When SrZnF4 (space group Cmc21) is calculated with r²SCAN, the maximum thickness-shear-mode (TSM) coupling coefficient k² is 17.9 %, the largest thin-film piezoelectric coefficient e31,f is 1.07 C/m2 and the (e31,f²/ε)_max is 9.3 GPa. When half-Heusler HfNiSn is calculated with r²SCAN, the maximum thickness-shear-mode (TSM) coupling coefficient k² is 0.0 %, the largest thin-film piezoelectric coefficient e31,f is 0.07 C/m2 and the (e31,f²/ε)_max is 0.02 GPa. When CuGeON (space group Pmc21) is calculated with r²SCAN, the maximum thickness-shear-mode (TSM) coupling coefficient k² is 5.2 %, the largest thin-film piezoelectric coefficient e31,f is 0.50 C/m2 and the (e31,f²/ε)_max is 4.1 GPa. When SrAsO3 (space group P1) is calculated with r²SCAN, the maximum thickness-shear-mode (TSM) coupling coefficient k² is 9.3 %, the largest thin-film piezoelectric coefficient e31,f is 0.72 C/m2 and the (e31,f²/ε)_max is 5.8 GPa. We ran r²SCAN on AgGaGeS4 (space group #82) and found that its maximum thickness-shear-mode (TSM) coupling coefficient k² is 1.9 %, its largest thin-film piezoelectric coefficient e31,f is 0.24 C/m2 and its (e31,f²/ε)_max is 0.77 GPa. We ran r²SCAN on CaSnTeO6 (space group #149) and found that its maximum thickness-shear-mode (TSM) coupling coefficient k² is 0.5 %, its largest thin-film piezoelectric coefficient e31,f is 0.27 C/m2 and its (e31,f²/ε)_max is 0.85 GPa. When GaAl2Sb3 (gallium aluminum antimonide) (space group #9) is calculated with r²SCAN+rVV10 and r²SCAN, the maximum thickness-shear-mode (TSM) coupling coefficient k² is 0.3 %, the largest thin-film piezoelectric coefficient e31,f is 0.13 C/m2 and the (e31,f²/ε)_max is 0.1 GPa. When KH4C2PO6 (space group #4) is calculated with r²SCAN, the maximum thickness-shear-mode (TSM) coupling coefficient k² is 4.8 %, the largest thin-film piezoelectric coefficient e31,f is 0.18 C/m2 and the (e31,f²/ε)_max is 0.71 GPa. When Li2Si2O5 (space group #37) is calculated with r²SCAN, the maximum thickness-shear-mode (TSM) coupling coefficient k² is 7.3 %, the largest thin-film piezoelectric coefficient e31,f is 0.55 C/m2 and the (e31,f²/ε)_max is 6.2 GPa. We ran r²SCAN+rVV10 and r²SCAN on AgCd2InS4 (space group I-42m) and found that its maximum thickness-shear-mode (TSM) coupling coefficient k² is 6.6 %, its largest thin-film piezoelectric coefficient e31,f is 0.41 C/m2 and its (e31,f²/ε)_max is 2.0 GPa. We ran r²SCAN on ordered BeSn0.5Si0.5As2 (space group #82) and found that its maximum thickness-shear-mode (TSM) coupling coefficient k² is 0.2 %, its largest thin-film piezoelectric coefficient e31,f is 0.11 C/m2 and its (e31,f²/ε)_max is 0.1 GPa. When Zn2MoO4(TeO3) (space group #4) is calculated with r²SCAN, the maximum thickness-shear-mode (TSM) coupling coefficient k² is 3.1 %, the largest thin-film piezoelectric coefficient e31,f is 0.49 C/m2 and the (e31,f²/ε)_max is 2.8 GPa. We ran r²SCAN+rVV10 and r²SCAN on ordered ZnSnAs1.5P0.5 (space group #5) and found that its maximum thickness-shear-mode (TSM) coupling coefficient k² is 0.0 %, its largest thin-film piezoelectric coefficient e31,f is 0.08 C/m2 and its (e31,f²/ε)_max is 0 GPa. We ran r²SCAN+U and HSE06 on MgMn2SnO6 (magnesium manganese tin oxide) (space group #146) and found that its maximum thickness-shear-mode (TSM) coupling coefficient k² is 2.8 %, its largest thin-film piezoelectric coefficient e31,f is 0.79 C/m2 and its (e31,f²/ε)_max is 4.9 GPa. We ran r²SCAN+U and HSE06 on Ni2FeSbO6 (space group #146) and found that its maximum thickness-shear-mode (TSM) coupling coefficient k² is 3.0 %, its largest thin-film piezoelectric coefficient e31,f is 0.55 C/m2 and its (e31,f²/ε)_max is 2.7 GPa. When BiAlO3 (bismuth aluminum oxide) (space group #160) is calculated with r²SCAN, the maximum thickness-shear-mode (TSM) coupling coefficient k² is 59.4 %, the largest thin-film piezoelectric coefficient e31,f is 7.38 C/m2 and the (e31,f²/ε)_max is 80.1 GPa.